Calculated properties

r2SCAN-D4//ωB97X-D3(BJ) run on gas-phase dissociative ionization e⁻ + InPhCl2 → InPhCl⁺ + Cl + 2 e⁻ (remark: not checked against measurements) finished: thermochemical threshold Eth(0 K) = 10.73 eV
optB88-vdW on rev-vdW-DF2 geometries run on clean TiN(100) surface, ordered monolayer of the alkyne C6H10 (R-C≡CH → RCC* + ½ H2, R = butyl), 3.2 molecules per nm², 2 per cell (remark: not checked against measurements) finished: monolayer formation energy per molecule from the uncoated substrate and the vapor (negative values favorable) = -0.91 eV
RPBE on r2SCAN geometries run on copper interstitial in amorphous TiB₂, relaxed from the largest voids, mean over sites (remark: not checked against measurements; a learned potential made the glass; the glass settled further at some sites) finished: E_sol vs. bulk Cu = 0.05 eV
DFT (r2SCAN) run on N on O's site in amorphous Ga-Zn oxide (Ga:Zn = 1:5), at an O site originally bonded to Ga at 1.80 Å, Zn at 1.89 Å, Zn at 1.98 Å (remark: a learned potential made the glass; not checked against measurements, and a related check on crystals missed; one site in one model) finished: energy of the oxygen vacancy filling reaction with half a molecule of N₂ (defect charge 0 unfilled and -1 filled, Fermi level at the conduction band minimum, negative if favoured) = 0.75 eV, energy of the oxygen vacancy filling reaction with half a molecule of N₂ (defect charge +2 unfilled and -1 filled, Fermi level at the conduction band minimum, negative if favoured) = 0.37 eV
HSE06 on r2SCAN geometries run on amorphous In-Ga-Zn oxide (In:Ga:Zn = 2:1:2), In atom (bonded to 6 O and 1 H; to 6 O without the defect; 1.94 Å from the defect) at interstitial H (charge -1; as H on metal; nearest metals Ga at 1.7 Å, In at 1.9 Å, In at 3.0 Å, Ga at 3.0 Å and In at 3.2 Å) (remark: such values missed their lab check, which had only other elements; a learned potential made the glass; usually not the lowest form at this charge) finished: ¹¹⁵In nuclear quadrupole coupling constant (C_Q) = 146 MHz
PBE0-D3(BJ)/SMD//B3LYP-D4 run on CH₃COOH + Si(OH)₂(OSiH₃)₂ → Si(OH)₂(OSiH₃)(OC(O)(CH₃)) + SiH₃(OH) in water, undissociated molecules at 1 mol/L in pure water, no explicit solvent (remark: checked against only a few measurements) finished: ΔrG(25 °C) = 30.5 kJ/mol
transition-state theory on rev-vdW-DF2//r2SCAN+rVV10 run on W(110) (clean surface), HfI4 adsorbed on a full inhibitor layer of trimethoxy(propyl)silane (bound by Si(nPr)(OMe)3 → SiC5H13O2* + CH2O* + ½ H2; 2.0 per nm²), less one molecule per cell,, 1.48 nm² cell, gas at 10 Pa (remark: not checked against measurements; its electronic state is in doubt; the reference layer relaxed to a lower form; with estimated vibrations) finished: common logarithm of the fraction of sites occupied by the intact molecule at equilibrium at 250 °C, disregarding reactions = 0.0
transition-state theory on r2SCAN+rVV10 run on Ru(0001) (clean surface), reaction [C2H3O2]* + AlMe2(OiPr) → Me* + [C2H3O2]AlMe(OiPr)* (AlMe2(OiPr) = isopropoxodimethylaluminium) at a full inhibitor layer of acetic acid (bound by AcOH → C2H3O2* + ½ H2; 7.6 per nm²), less one molecule per cell,, 1.57 nm² cell, gas at 10 Pa (remark: not checked against measurements; with estimated vibrations) finished: Arrhenius Ea of the reaction from the adsorbed state at 250 °C = 0.50 eV, log₁₀ of the Arrhenius prefactor for the surface reaction starting from the adsorbed state, in s⁻¹, at 250 °C = 13.1, log10 of the forward rate constant from the adsorbed state (s⁻¹) at 250 °C = 8.3, base-10 logarithm of the reverse rate coefficient in s⁻¹ at 250 °C = 0.1, base-10 logarithm of the per-site forward rate in s⁻¹ at 250 °C, assuming no reverse reaction = 3.9
r2SCAN-D4//ωB97X-D3(BJ) run on gas-phase dissociative ionization e⁻ + ZrMeCl → ZrCl + CH3⁺ + 2 e⁻ (remark: not checked against measurements; a ground state's spin is unsure) finished: thermochemical threshold Eth(0 K) = 13.04 eV
rev-vdW-DF2 run on single platinum solute atom on a substitutional site 5.2 Å below the (110) surface of rhodium (remark: this method missed its lab check on pure metals) finished: Pt-for-Rh substitution energy vs. solid platinum and rhodium = -0.04 eV
ωB97M-V/SMD//B3LYP-D4 run on third transition state in the aqueous oxidation of the Si-Ge bond of SiH(GeH3)(OH)-GeH3 (a cluster model of SiGe) by H2O2, 3 further explicit waters, etchant at 1 mol/L, multistep oxidation; at this point: Ge-O forms, Si-Ge breaks, O-O breaks and H transfer finished: Wiberg bond index (WBI) for the Si-Ge bond to the departing group = 0.69, intrinsic atomic orbital (IAO) charge on the Si center = 0.90 e, IAO partial charge of the leaving germanium atom = 0.13 e
DFT (r2SCAN) run on H-decorated O vacancy near the interface of amorphous SiO₂ on amorphous InGaZnO₄ (interface model 2), 0.5 Å into the amorphous SiO2 from interface 2 (remark: one site in one model; includes a wider rearrangement of the stack; not checked against measurements) finished: E_bind (> 0 if bound) relative to interstitial H 5.0 Å into amorphous SiO₂, EF at CBM (a-InGaZnO₄) = 1.12 eV
r2SCAN-D4//ωB97X-D3(BJ) run on dissociative electron attachment to gas-phase Fe(CO)(NO) producing Fe(CO)⁻ and NO (remark: not checked against measurements) finished: thermochemical threshold Eth(0 K) = 1.90 eV
DFT (r2SCAN) run on amorphous InGaZnO_x (In/Ga/Zn molar ratio 10/1/1), O atom (bonded to 3 In and 1 Zn; 2.81 Å from the defect) at interstitial H (charge -1; as H on metal; nearest metals In at 1.8 Å, In at 2.1 Å, In at 2.9 Å, In at 2.9 Å and In at 3.2 Å) (remark: not checked against measurements; a learned potential made the glass; usually not the lowest form at this charge; without the cell's charged background, about 0.2 eV higher per unit of positive charge; with the core hole its sign may differ) finished: O 1s binding energy shift in the initial-state approximation, relative to the O mean in the pristine film = -0.20 eV, initial-state O 1s core-level shift (CLS) from the same atom's binding energy in the pristine structure = 0.03 eV
ωB97M-V//r2SCAN+rVV10 run on pristine amorphous Al₂O₃ surface, reaction AlCl3(NH3)* + NH3(g) → AlCl3(NH3)2* at a top Al atom (originally bonded to 3 O), 1.11 nm² cell (remark: not checked against measurements; a state may be metastable; one patch of a glass that a learned potential made) finished: ΔE_uptake of the ligand = -0.94 eV
ωB97M-V//ωB97X-D3(BJ) run on the gas-phase dissociation Cu(OH)(Me-amd)⁻ (rearranged) → Cu(Me-amd)⁻ (rearranged) + OH, Me-amd: N,N'-dimethylacetamidinato (remark: not checked against measurements; the double hybrid and the other functionals disagree) finished: energy change on dissociation at 0 K = 4.47 eV
r2SCAN with HSE06 band edges run on MgAl2O4 spinel (space group Fd-3m), B on Mg's site, in the growth that favours it most, with chemical potentials relative to the elements of -0.15 eV for B and -1.9 eV for Mg (remark: not checked against measurements) finished: ΔEf(q = +1) with the Fermi energy at the VBM = -2.58 eV, ΔEf(q = -1) with the Fermi energy at the VBM = 11.01 eV, defect formation enthalpy with the Fermi energy at midgap = 1.01 eV
scalar-relativistic MP2 run on two-atom system of uncharged Sb and W in free space, lowest electronic state found, head-on collision, by centre-of-mass energy (remark: not checked against measurements; lacks spin-orbit coupling, which matters here) finished: closest-approach distance at 1 eV = 1.994 angstrom, closest-approach distance at 3 eV = 1.911 angstrom, closest-approach distance at 10 eV = 1.749 angstrom, closest-approach distance at 30 eV = 1.534 angstrom, closest-approach distance at 100 eV = 1.250 angstrom
DFT (r2SCAN) run on MnP-type nickel monosilicide, B–vacancy pair moving on the Si sublattice, path: the lowest for long-range travel along one line (remark: not checked against measurements) finished: migration barrier Em = 0.87 eV
DFT (r2SCAN) run on amorphous indium gallium oxide (1:5 In:Ga) with one O replaced by N, at an O site originally bonded to Ga at 1.87 Å, Ga at 1.94 Å, In at 2.16 Å, Fermi level at the conduction band minimum, against ½N2 and ½O2 (remark: a learned potential made the glass; not checked against measurements, and a related check on crystals missed; one site in one model) finished: energy required to form the defect in charge state -1 = 3.18 eV
PBE0-D3(BJ)//ωB97X-D3(BJ) run on gas-phase electron–InH₂I collision process yielding the InHI⁺ fragment ion, a neutral H atom and 2 free electrons (remark: not checked against measurements) finished: thermochemical threshold Eth(0 K) = 9.82 eV
r2SCAN+rVV10 run on Si(100)-(2×1) with two H atoms per dimer, one at each end, surface Si atom (bonded to 3 Si, and to Si of the adsorbate; level with the adsorbate-free surface's top heavy atom) beside the adsorbed product of the step Si-H* + Si2Cl6 → Si-Si(SiCl3)Cl2* + HCl (SiCl3 = trichlorosilyl), coverage 0.85 per nm² (remark: the product may have lower forms) finished: min. Si-Si bond distance = 2.36 angstrom, largest bond length d(Si–Si) = 2.42 angstrom, Si–Si bond distance to the adsorbed species = 2.35 angstrom
DFT (LDA) run on polar o-phase (Pca21) ZrO₂ containing uncompensated O vacancies at a site concentration of 3.12%, stress-free, Zr32O62 cell (remark: not checked against measurements) finished: a-axis lattice constant = 5.212 angstrom, b lattice parameter = 5.017 angstrom, c-axis lattice parameter = 5.008 angstrom
harmonic transition-state theory on RPBE//rev-vdW-DF2 run on SiF₂N(CH₃)₂* → N(CH₃)₂* + SiF₂* on Si-terminated CoSi₂(111) finished: log10(k1/s⁻¹), forward step, T = 200 °C = 3.9, log10(k1/s⁻¹), forward step, T = 300 °C = 5.6, log10(k1/s⁻¹), forward step, T = 400 °C = 6.8, log10 of the reverse rate coefficient in s⁻¹ per surface site at 300 °C, for unit coverages of the reacting species = 10.1
scalar-relativistic ωB97M-V run on O–O pair (neutral atoms, isolated), lowest electronic state found, head-on collision, by centre-of-mass energy (remark: not checked against measurements) finished: closest-approach distance at 1 eV = 0.924 angstrom, closest-approach distance at 3 eV = 0.896 angstrom, closest-approach distance at 10 eV = 0.828 angstrom, closest-approach distance at 100 eV = 0.568 angstrom, closest-approach distance at 300 eV = 0.4154 angstrom, closest-approach distance at 1000 eV = 0.2494 angstrom
r2SCAN+rVV10 run on BuSH adsorbed on hydroxylated anatase TiO2(001), with 4.7 terminal OH per nm², coverage 0.78 per nm², intact (remark: the real surface's reconstruction is left out) finished: slab deformation energy = 0.08 eV, distortion energy of the adsorbate, E_dist,ads = 0.03 eV, adsorbate-slab interaction energy, excluding deformation energies = -0.90 eV, nonlocal correlation contribution to the adsorption energy (dispersion) = -0.35 eV
rev-vdW-DF2 on r2SCAN+rVV10 geometries run on CH₂-bridged OSG (SiCOH) with CH₂ at 25% of the bridging sites (modeled as Si₃₂C₁₆O₄₈H₃₂), reaction Si-O + HBr → Si-Br + H-O of one molecule with one Si-O bond, at one 1.64 Å bond picked for a low transition state, with the attacked Si bonded to 3 O and 1 C, and the leaving O to 2 Si at an angle of 135° to the bond (remark: the same calculation in r2SCAN+rVV10 missed its lab check on reaction energies; the glass is a bond-switching model) finished: reaction energy ΔE referenced to the isolated molecule and the bare glass, negative if favorable = 0.34 eV
DFT (r2SCAN) run on interstitial F at the metastable form of the coincidence interface of Al-terminated θ-CuAl2(001) with N-terminated WC-type TaN(0001), most stable interstitial site, one solute atom per 1.08 nm², matched at 3:15 surface cells, rotated by 15°, TaN strained by 0.1% and -3.7% (remark: not checked against measurements; an idealized interface, with no sites tried inside the TaN; the clean interface may be only metastable; a lower structure may exist) finished: E_seg relative to a bulk CuAl₂ interstitial site (negative = bound) = -0.91 eV
r2SCAN+rVV10 run on amorphous SiO₂ surface bearing 4.1 OH per square nanometre, etch step (*O)3SiF + HF(g) + HF(g) → (*O)2SiF2 + *OH + HF(g) (HF breaking the Si-O back bond, with a second HF as the proton's relay), at a site where one Si atom starts bonded to F at 1.59, O at 1.60, O at 1.62, O at 1.63 Å, 1.45 nm² cell (remark: one patch of a glass that a learned potential made; one site of one small amorphous model; the reference surface relaxed to a lower form; the surface is metastable, as it has a lower form) finished: ν_imag of the transition state (lower bound) = 695 cm^-1
RPBE//r2SCAN+rVV10 run on HfF₄ (amorphous), reaction Hf* + 4 F* + 2 Al(CH3)3(g) → Hf vacancy + HfF2(CH3)2(g) + 2 AlF(CH3)2(g) at a top Hf atom (originally bonded to 6 F), 1.39 nm² cell (remark: r2SCAN+rVV10 missed its lab check on which materials etch; one site of one small amorphous model) finished: overall reaction energy per atom removed = 1.14 eV
a collision-limit estimate on CCSD(T)//PBE0-D3(BJ) run on gas-phase reaction SiCl3 → SiCl2 + Cl (remark: not checked against measurements) finished: upper-bound log10 k(p→∞) at 200 °C, with k in s⁻¹ = -13.0, upper-bound log10 k(p→∞) at 300 °C, with k in s⁻¹ = -7.9, upper-bound log10 k(p→∞) at 400 °C, with k in s⁻¹ = -4.3
LAK with a full core hole on r2SCAN geometries run on amorphous InGaZnO4 (cooled at 3 K/ps), O atom (neighbours In at 2.07 Å (which has 6 O), In at 2.10 Å (5 O), In at 2.18 Å (5 O)), defect-free, quenched sample 2, 1 eV broadening, energy scale calibrated to ZnO's measured peak (remark: such values missed their lab check; a learned potential made the glass) finished: oxygen K-edge photoabsorption onset (defined by σ reaching 0.25 Mb) = 531.40 eV, O K-edge XAS intensity-weighted average energy (IWAE, 528–548 eV) = 537.77 eV, energy position of peak 1 of 2 in the O K-edge X-ray absorption near-edge structure = 533.0 eV, O K-edge XAS peak position (peak 2 of 2) = 535.8 eV